Computed values

| Crystal | Space group | System | Method | Remark | Eb(solute–vacancy), with Eb > 0 for attraction [eV] |
|---|---|---|---|---|---|
| hexagonal NbSi2 | #180 | Ru diffusion via vacancies, on the Nb sublattice, in a pair with one Nb vacancy | PBEsol on r²SCAN geometries | not checked against measurements | 0.35 |
| IrO2 | P42/mnm | Cr migration by the vacancy mechanism, on Ir's site, paired with a vacancy of Ir | r2SCAN | not checked against measurements | 0.01 |
| TiSi2 | Cmcm | Be migration by the vacancy mechanism, on Si's site, paired with a vacancy of Si, axes a < c < b | RPBE on r²SCAN geometries | not checked against measurements | -0.19 |
| hexagonal TaN | #189 | Os diffusion via vacancies, on the Ta sublattice, in a pair with one Ta vacancy | PBEsol on r²SCAN geometries | not checked against measurements; may not be converged with the cell's size | 0.28 |
| cubic AlNi | #221 | La diffusion via vacancies, on the Al sublattice, in a pair with one Al vacancy | r2SCAN | not checked against measurements; the host rearranges differently round the pair and the lone vacancy | 1.93 |
| orthorhombic Ni2Si | #62 | Cu diffusion via vacancies, Ni sublattice, paired with V_Ni, lattice parameters b < a < c | r2SCAN | not checked against measurements | 0.08 |
| orthorhombic TiSi | #62 | Pd diffusion via vacancies, on the Ti site, paired with a V_Ti, axes b < c < a | RPBE on r²SCAN geometries | not checked against measurements | 0.39 |
| hexagonal AlTa2C | #194 | Y diffusion via vacancies, starting from an Y_Al–V_Al pair, whose minimum-energy arrangement puts Y on the Ta sublattice | optB86b-vdW on r²SCAN geometries | not checked against measurements; the host rearranges differently round the pair and the lone vacancy | 0.37 |
| hexagonal HfB2 | #191 | Cr diffusion via vacancies, on the Hf sublattice, in a pair with one Hf vacancy | optB86b-vdW on r²SCAN geometries | not checked against measurements; may not be converged with the cell's size | 0.30 |
| cubic AlSc | #221 | Re diffusion via vacancies, starting from an Re_Sc–V_Sc pair, whose minimum-energy arrangement puts Re on the Al sublattice | r2SCAN | not checked against measurements; the host rearranges differently round the pair and the lone vacancy | 0.99 |
| VN | P-6m2 | In migration by the vacancy mechanism, starting from In on N's site and a vacancy of N, whose lowest pair has In moved to V's site | r2SCAN | not checked against measurements; a structure wasn't relaxed in its final electronic state; the host rearranges differently round the pair and the lone vacancy | 1.24 |
| cubic TiRu | #221 | Mn diffusion via vacancies, on the Ru sublattice, in a pair with one Ru vacancy | r2SCAN | not checked against measurements | -0.06 |